Simulation summary

We ran r2SCANh on SrBi2O4 (space group C2/m) and found that its computed smallest direct gap is 4.02 eV, its theoretical density is 7.12 g/cm3 and its energy above the convex hull of competing phases is -30 meV/atom. Experimentally, it has a density of 7.392 g/cm³ (from XRD lattice parameters).
We ran r2SCAN+rVV10 on Cd₃Se₂S (space group Cc) and found that its bulk elastic modulus is 57 GPa.
When LaMoO₃ (space group Pnma) (double counting: following, bands: r2scan, kelvin: 600, wavelength: 633) is calculated with r2SCAN+DMFT at 600 K with no U on the anions, the 633 nm optical reflectivity within DMFT is 19 %, the DMFT-calculated linear absorption coefficient for 633 nm light is 13.2 per μm, the DMFT absorption onset (α = 5 μm⁻¹) in the insulating state is 1.0 eV and the DMFT solar absorptance of a 200 nm film is 76 %.
When Cs₂CdSnSe₄ (space group C2/c) is calculated with DFT-HSE06, the computed band gap is 1.88 eV.
We ran Boltzmann equation in PET-MAD, on a structure that the potential relaxed and DFT didn't on AuS (space group C2/m) (temperature: 300) and found that its off-diagonal fraction κOD/κL at 300 K (phonon Boltzmann transport, MLFF) is 0.94 %, its four-phonon scattering fraction for heat-carrying phonons at 300 K (BTE, MLIP) is 18.2 %, its MFP below which phonons contribute 50% of κ_lat at 300 K (ML potential, BTE) is 52.7 nm, its κph(300 K) along a from Boltzmann transport with a machine-learned force field is 1.60 W/(m·K), its BTE-calculated LTC along the b axis at 300 K using a machine-learning force field (MLFF) is 23.44 W/(m·K) and its lattice thermal conductivity κL in the c direction at 300 K from the phonon BTE with a machine learning interatomic potential is 1.44 W/(m·K).
When ZnTeSeO₅ (space group Cc) is calculated with r2SCAN+rVV10, the volume is 13.5 Å³/atom.
When the (211) surface of c-Zr3N4 (space group I-43d) is calculated with DFT-r2SCAN (remark: may be polar), the specific surface energy is 2.08 J m-2.
We ran r2SCAN+rVV10 on CdSe₂ (space group Pnnm) and found that its volume is 25.1 Å³/atom.